r2SCAN meta-GGA predicts that an In atom (bonded to 5 O at 2.03 to 2.25 Å) in amorphous InGaZnO4 of low density (5.53 g/cm³) (defect-free, quenched sample 6) (remark: such values missed their lab check, which had only other elements; a learned potential made the glass) has a ¹¹⁵In quadrupolar coupling constant C_Q of -227 MHz and a quadrupole asymmetry parameter η of 0.64.
r2SCAN meta-GGA gives an In atom (bonded to 5 O; 3.78 Å from the defect) at an O vacancy (charge 0; the missing O was bonded to 3 In; nearest metals In at 1.9 Å, In at 2.0 Å, In at 2.3 Å, In at 3.5 Å and In at 3.8 Å) in amorphous In-Ga-Zn oxide (In:Ga:Zn = 10:1:1) (remark: such values missed their lab check, which had only other elements; a learned potential made the glass; it may ionize in a larger cell) a ¹¹⁵In quadrupolar coupling constant C_Q of 225 MHz and a quadrupole asymmetry parameter η of 0.64.